Simulation summary

TiNb3C2Ge2 [P3m1] was studied in DFT (PBEsol), where its lowest optical phonon at the zone centre (negative if imaginary) equals 99.04 cm⁻¹.
Ba2ScAuSe6 [Fm-3m] was studied in MACE-MPA-0 (machine-learned potential), where its lowest optical phonon at the zone centre (negative if imaginary) equals -59.88 cm⁻¹.